Computed values

Calculations on holes in the valence band of CuAl2AsSe2 [I-4m2, tetragonal] with r2SCAN with spin–orbit coupling (remark: The undoped crystal's own electrons and holes change the coefficient by 10 μV/K or more up to 10¹⁸ per cm³ at 900 K, and the second set's often at heavier doping and lower temperature too. Those values hang on the gap, and on giving electrons and holes the same relaxation time. r2SCAN usually makes a gap too narrow. HSE06 gives these bands a gap of 1.77 eV) yield a maximum power factor per unit relaxation time (PF/τ) for Seebeck magnitudes ≥ 100 μV/K at room temperature of 13 ×10¹⁰ W/(m K² s).
With HSE06 with spin–orbit coupling, we obtain for Mg2ZnN2 [I4/mmm] an undoped conductivity σ divided by scattering time τ at 900 K of 0.0075 ×10¹⁸ per Ω m s.
With r2SCAN+U+rVV10, we obtain for KFeH4P4O14 [P-1, triclinic] an energy above the ground-state hull of 0.0 meV/atom and a D_calc of 2.76 g/cm3.
With r2SCAN+rVV10, we obtain for tin(II) methylphosphonate [P21/c, monoclinic] an average self-force constant of Sn of 184 N/m, an average self-force constant of H of 219 N/m, an average self-force constant of C of 775 N/m, an average self-force constant of P of 931 N/m and an average self-force constant of O of 321 N/m.
Calculations on cesium chromium trichloride [C2/c, monoclinic] with r2SCAN+U+rVV10 yield a Cs-projected mean phonon frequency of 53 cm^-1, a Cr-projected mean phonon frequency of 182 cm^-1 and a Cl-projected mean phonon frequency of 161 cm^-1.
With HSE06 with spin–orbit coupling, we obtain for conduction electrons in AgCuHgSiSe4 [I-4, tetragonal] a maximum power factor per unit relaxation time (PF/τ) at room temperature of 1.7 ×10¹⁰ W/(m K² s), a maximum power factor per unit relaxation time (PF/τ) at 600 K of 8.0 ×10¹⁰ W/(m K² s) and a maximum power factor per unit relaxation time (PF/τ) at 900 K of 18 ×10¹⁰ W/(m K² s).
Calculations on Zr4Ir2N [Fd-3m, cubic] with r2SCAN (remark: has imaginary modes) yield a lowest phonon frequency ω_min (imaginary shown as negative) of -58 cm^-1 and a highest phonon frequency ω_max of 477 cm^-1.
Calculations on holes in ZnMoO4 [P2/c] with HSE06 with spin–orbit coupling yield an absolute Seebeck coefficient S(T = 600 K) at doping level N = 1e+18 cm⁻³ of 807 μV/K, an absolute Seebeck coefficient S(T = 600 K) at doping level N = 1e+19 cm⁻³ of 609 μV/K, an absolute Seebeck coefficient S(T = 600 K) at doping level N = 1e+20 cm⁻³ of 411 μV/K and an absolute Seebeck coefficient S(T = 600 K) at doping level N = 1e+21 cm⁻³ of 215 μV/K.